Calculated properties

## TaNbSb$_2$O$_{10}$ (No. 6), (100) plane strained biaxially by -0.75%
DFT-PBEsol results
directionally averaged hole effective mass (harmonic mean): 1.871 m_0
elastic strain energy: 2.104 meV/atom
mean in-plane stress (negative in compression): -2.976 GPa

## MnSe2O6 (P21/c)
LAK results
directionally averaged hole effective mass (harmonic mean): 2.724 m_0
largest local magnetic moment (spin contribution): 2.890 μ_B